Calculated properties

non-crystalline In–Ga–Zn oxide with [In]:[Ga]:[Zn] = 1:4:1, O atom (neighbours Ga at 1.95 Å (which has 5 O), Ga at 2.10 Å (5 O), In at 2.14 Å (5 O), In at 2.17 Å (6 O); 2.45 Å from the defect) at an O vacancy (charge 0; the missing O was bonded to 1 In, 2 Ga and 1 Zn; nearest metals Ga at 1.5 Å, Zn at 1.7 Å, Ga at 2.3 Å, In at 2.3 Å and Ga at 3.5 Å) by LAK on r2SCAN geometries (remark: such values missed their lab check; a learned potential made the glass) -> quadrupole coupling C_Q of ¹⁷O -2.12 MHz, field-gradient asymmetry η 0.52
amorphous gallium zinc oxide with an atomic Ga:Zn ratio of 1:5, O atom (bonded to 5 Zn; 3.70 Å from the defect) at interstitial H (charge -1; as a hydroxyl; nearest metals Ga at 2.4 Å, Zn at 2.6 Å, Zn at 2.7 Å, Zn at 2.8 Å and Zn at 2.8 Å) by r2SCAN (remark: such values missed their lab check; a learned potential made the glass; metals trap two of the electrons, and in HSE06 such forms are almost never as stable as charge +1; includes a lasting rearrangement of the glass) -> quadrupole coupling C_Q of ¹⁷O 2.48 MHz, field-gradient asymmetry η 0.24
amorphous gallium zinc oxide with an atomic Ga:Zn ratio of 5:1, O atom (bonded to 1 Ga and 2 Zn at 1.81 to 1.95 Å), pristine, quenched model 4 by LAK on r2SCAN geometries (remark: such values missed their lab check; a learned potential made the glass) -> quadrupole coupling C_Q of ¹⁷O 4.75 MHz
non-crystalline In–Ga–Zn oxide with [In]:[Ga]:[Zn] = 2:3:1, O atom (neighbours Ga at 1.89 Å (which has 4 O), In at 2.21 Å (4 O), In at 2.30 Å (6 O), In at 2.35 Å (4 O); 2.48 Å from the defect) at an O vacancy holding two H (charge 0; as two H on metals; the missing O was bonded to 1 In and 2 Ga; nearest metals Ga at 2.0 Å, In at 2.1 Å, Ga at 2.5 Å, In at 3.0 Å and Ga at 3.4 Å) by r2SCAN (remark: such values missed their lab check; a learned potential made the glass) -> quadrupole coupling C_Q of ¹⁷O -1.88 MHz, field-gradient asymmetry η 0.85
non-crystalline In–Ga–Zn oxide with [In]:[Ga]:[Zn] = 3:2:1, O atom (bonded to 2 In, 1 Ga and 1 Zn; 2.85 Å from the defect) at an O vacancy (charge +2; the missing O was bonded to 1 In, 1 Ga and 1 Zn; nearest metals In at 2.2 Å, Ga at 2.5 Å, Zn at 2.7 Å, Zn at 2.7 Å and In at 3.5 Å) by HSE06 on r2SCAN geometries (remark: such values missed their lab check; a learned potential made the glass) -> quadrupole coupling C_Q of ¹⁷O -4.10 MHz
amorphous In-Ga oxide (In:Ga = 1:5), O atom (bonded to 3 Ga; 2.89 Å from the defect) at an O vacancy holding two H (charge +2; as one H on metal and a hydroxyl; the missing O was bonded to 1 In and 2 Ga; nearest metals Ga at 1.8 Å, Ga at 1.9 Å, In at 2.3 Å, Ga at 3.1 Å and Ga at 3.3 Å) by r2SCAN (remark: such values missed their lab check; a learned potential made the glass) -> quadrupole coupling C_Q of ¹⁷O 5.67 MHz, field-gradient asymmetry η 0.17
amorphous gallium zinc oxide with an atomic Ga:Zn ratio of 1:1, O atom (bonded to 2 Ga and 1 Zn; 2.92 Å from the defect) at an O vacancy with one H 2.5 Å away (charge -1; as H on metal; the missing O was bonded to 1 Ga and 2 Zn; the metals nearest to the vacant site are Ga at 1.6 Å, Zn at 1.7 Å, Zn at 2.2 Å, Ga at 2.9 Å and Ga at 3.3 Å) by LAK on r2SCAN geometries (remark: such values missed their lab check; a learned potential made the glass; metals trap two of the electrons; the sign means little, as η is near 1) -> quadrupole coupling C_Q of ¹⁷O 4.03 MHz
amorphous In-Zn oxide (In:Zn = 2:1), O atom (bonded to 3 In and 1 Zn; 2.78 Å from the defect) at an O vacancy (charge +2; the missing O was bonded to 2 In and 2 Zn; nearest metals Zn at 2.1 Å, In at 2.4 Å, Zn at 2.5 Å, In at 2.7 Å and In at 3.2 Å) by HSE06 on r2SCAN geometries (remark: such values missed their lab check; a learned potential made the glass; the sign means little, as η is near 1) -> quadrupole coupling C_Q of ¹⁷O 2.27 MHz
amorphous In-Ga oxide (In:Ga = 1:1), O atom (bonded to 1 In and 2 Ga at 1.84 to 2.20 Å), defect-free, quenched sample 6 by LAK on r2SCAN geometries (remark: such values missed their lab check; a learned potential made the glass) -> quadrupole coupling C_Q of ¹⁷O -5.70 MHz
amorphous indium gallium oxide with an atomic In:Ga ratio of 1:2, O atom (bonded to 1 In and 2 Ga; 2.88 Å from the defect) at interstitial H (charge -1; as H on metal; nearest metals Ga at 1.8 Å, In at 2.1 Å, In at 2.4 Å, In at 3.3 Å and Ga at 3.5 Å) by HSE06 on r2SCAN geometries (remark: such values missed their lab check; a learned potential made the glass; usually not the lowest form at this charge; includes a lasting rearrangement of the glass) -> quadrupole coupling C_Q of ¹⁷O 3.86 MHz
amorphous In-Zn oxide (In:Zn = 5:1), O atom (bonded to 3 In and 1 Zn; 2.78 Å from the defect) (the higher in coupling of 2 such) at an O vacancy (charge 0; the missing O was bonded to 3 In; nearest metals In at 1.5 Å, In at 1.9 Å, In at 2.7 Å, In at 2.8 Å and Zn at 2.9 Å) by HSE06 on r2SCAN geometries (remark: such values missed their lab check; a learned potential made the glass) -> quadrupole coupling C_Q of ¹⁷O 3.09 MHz
amorphous indium zinc oxide with an atomic In:Zn ratio of 1:2, O atom (bonded to 2 In and 2 Zn; 3.29 Å from the defect) at an O vacancy with one H 2.6 Å away (charge -1; as H on metal; the missing O was bonded to 2 In and 1 Zn; the metals nearest to the vacant site are Zn at 1.7 Å, In at 1.7 Å, In at 1.9 Å, In at 3.2 Å and Zn at 3.7 Å) by HSE06 on r2SCAN geometries (remark: such values missed their lab check; a learned potential made the glass; metals trap two of the electrons, and in HSE06 such forms are almost never as stable as charge +1) -> quadrupole coupling C_Q of ¹⁷O 1.36 MHz
non-crystalline In–Ga–Zn oxide with [In]:[Ga]:[Zn] = 2:1:3, O atom (bonded to 2 In, 1 Ga and 1 Zn; 3.80 Å from the defect) at interstitial H (charge +1; as a hydroxyl; nearest metals In at 2.5 Å, In at 2.7 Å, In at 2.8 Å, Zn at 2.9 Å and Zn at 3.1 Å) by r2SCAN (remark: such values missed their lab check; a learned potential made the glass) -> quadrupole coupling C_Q of ¹⁷O -1.52 MHz, field-gradient asymmetry η 0.54
amorphous In-Ga-Zn oxide (In:Ga:Zn = 1:3:6), O atom (bonded to 1 In and 3 Zn; 3.27 Å from the defect) at an O vacancy with one H 4.0 Å away (charge -1; as H on metal; the missing O was bonded to 2 Ga and 2 Zn; the metals nearest to the vacant site are Ga at 1.3 Å, Zn at 1.8 Å, Zn at 2.0 Å, Zn at 3.1 Å and Ga at 3.6 Å) by LAK on r2SCAN geometries (remark: such values missed their lab check; a learned potential made the glass; metals trap two of the electrons, and in HSE06 such forms are almost never as stable as charge +1; includes a lasting rearrangement of the glass) -> quadrupole coupling C_Q of ¹⁷O -1.90 MHz
amorphous gallium zinc oxide with an atomic Ga:Zn ratio of 2:1, O atom (bonded to 2 Ga and 1 Zn at 1.81 to 1.95 Å) (the higher in coupling of 2 such), pristine, quenched model 7 by r2SCAN with semicore states (remark: such values missed their lab check; a learned potential made the glass) -> quadrupole coupling C_Q of ¹⁷O 5.53 MHz
amorphous In-Ga-Zn oxide (In:Ga:Zn = 1:2:1), O atom (bonded to 1 In, 1 Ga and 1 Zn; 3.22 Å from the defect) at an O vacancy (charge 0; the missing O was bonded to 1 In, 1 Ga and 1 Zn; nearest metals Ga at 1.7 Å, In at 1.8 Å, Zn at 1.9 Å, Ga at 3.7 Å and In at 4.0 Å) by LAK on r2SCAN geometries (remark: such values missed their lab check; a learned potential made the glass) -> quadrupole coupling C_Q of ¹⁷O 3.76 MHz